K<sub>3</sub>SO<sub>2</sub> (P3)
functional: DFT-LDA
remark: doubtful: the cell and its end members may not have kept one structure
KS–KO mixing energy (P-62m endmembers as reference): -17.47 meV atom⁻¹

RuNiSi2 (P21), (001) surface, 13.7 Å film
functional: DFT (PBEsol)
electron work function: 4.43 eV

Sn<sub>3</sub>S<sub>4</sub>Se<sub>2</sub> (C2/m)
functional: PBE+D3(BJ)
mean interlayer d-spacing: 5.908 angstrom

cesium hexachlorohafnate (Cs<sub>2</sub>HfCl<sub>6</sub>) (Fm-3m), (111) facet, t<sub>film</sub> = 6.0 Å
functional: HSE06@PBE
ionization energy: 7.83 eV

Co6Pd (C2/m), (100) surface, 12.6 Å film
functional: MEAM (force field)
surface formation energy: 2.13 J/m²

K8Ta4Sb4O23N (P4mm)
functional: r2SCAN meta-GGA
theoretical largest gap near E<sub>F</sub>: 2.300 eV
theoretical HOMO-LUMO energy gap ΔE<sub>HL</sub>: 0.000 eV

Y<sub>2</sub>BiO<sub>2</sub> (I4/mmm), (101) facet, t<sub>film</sub> = 7.4 Å
functional: DFT-LDA
theoretical band gap E<sub>g</sub>: 0.00 eV
experimental value: bulk Y2BiO2 (I4/mmm): band gap 0 eV (a metal, no gap)

Ga<sub>5</sub>As<sub>4</sub>Sb (Cm), neutral interstitial F atom (F<sub>i</sub>), 30-atom host supercell
functional: DFT (PBEsol)
theoretical HOMO-LUMO energy gap ΔE<sub>HL</sub>: 0.000 eV

marcasite-type iron diselenide (Pnnm)
functional: DFT (PBE)
theoretical largest gap near E<sub>F</sub>: 0.416 eV
theoretical HOMO-LUMO energy gap ΔE<sub>HL</sub>: 0.416 eV
experimental value: band gap 0.9 eV

HfZr<sub>2</sub>N<sub>3</sub> (P-3m1)
functional: DFT (PBE)
lattice parameter a: 3.233 angstrom
c-axis lattice parameter: 7.941 angstrom
density ρ: 9.307 g cm⁻³
mean nearest-neighbour (NN) spacing: 2.271 angstrom
minimum atomic pair distance r<sub>min</sub>: 2.257 angstrom

cuprous sulfate (Cu<sub>2</sub>SO<sub>4</sub>) (Fddd), neutral O monovacancy (VO), 28-atom host supercell
functional: r2SCAN+D3(BJ)
largest atomic shift in the host crystal: 0.281 angstrom

CoNiSi<sub>4</sub> (R-3m), (11-20) facet, t<sub>film</sub> = 5.7 Å
functional: DFT (PBEsol)
surface formation energy: 1.86 J/m²

anti-rutile dititanium nitride, neutral interstitial H atom (H<sub>i</sub>), 24-atom host supercell
functional: r2SCAN meta-GGA
DOS within ~0.4 eV of E<sub>F</sub>: 0.443 states/eV per atom

InGaSe<sub>2</sub> (R3m)
functional: r2SCAN+SOC
theoretical band gap E<sub>g</sub>: 0.75 eV

NaIn (Pm-3m), (110) facet, t<sub>film</sub> = 13.4 Å
functional: DFT (PBE)
mean nearest-neighbour (NN) spacing: 3.267 angstrom
separation of the film's two opposite outermost atomic planes: 12.00 angstrom
minimum atomic pair distance r<sub>min</sub>: 3.191 angstrom

Na<sub>4</sub>SiGeO<sub>6</sub> (Cm)
functional: r2SCAN meta-GGA
remark: doubtful: it includes the strain energy of another functional's geometry
formation energy from the elements: -2.24 eV per atom

C14 SrMg2 (P63/mmc)
functional: r2SCAN meta-GGA
DOS within ~0.4 eV of E<sub>F</sub>: 0.715 states/eV per atom

Sn<sub>3</sub>GeO<sub>8</sub> (Immm), Bi replacing Sn (BiSn) (site 2 of 2), substitution level 1/6
functional: r2SCAN+D3(BJ)
remark: doubtful
net magnetic moment of the simulation cell (spin only): 0.221 μB
highest spin moment of any atom: 0.040 μB

MgCd2SeTe2 (Cm), (010) surface, 4.5 Å film
functional: DFT (PBE)
remark: doubtful: it includes the strain energy of another functional's geometry
surface formation energy: 0.21 J/m²

GeSi2C2Sn (I-4m2), (100) surface, 7.0 Å film
functional: DFT (PBE)
electron work function: 4.54 eV

Cs2HgGeCl6 (Amm2), neutral Cu interstitial, 30-atom cell, from the pure elements
functional: DFT (PBE)
remark: doubtful: it includes the strain energy of another functional's geometry
energy of formation: 1.79 eV

tetragonal hafnia, N replacing O (NO), doped with 12.5% nitrogen and biaxially strained by +1% in the (001) plane
functional: HSE06@PBE
theoretical largest gap near E<sub>F</sub>: 2.869 eV
theoretical HOMO-LUMO energy gap ΔE<sub>HL</sub>: 2.481 eV
net magnetic moment of the simulation cell (spin only): 1 μB
highest spin moment of any atom: 0.265 μB
experimental value: undoped HfO2 (phase not stated): band gap 5.6 eV

Lu2VAsO8 (I-4m2)
functional: r2SCAN meta-GGA
electron effective mass: 2.17 m₀

TiHf<sub>2</sub>NbC<sub>4</sub> (P-1), B replacing C (BC) (next to 3 Hf, 1 Nb and 2 Ti), substitution level 1/16
functional: r2SCAN meta-GGA
DOS within ~0.4 eV of E<sub>F</sub>: 0.208 states/eV per atom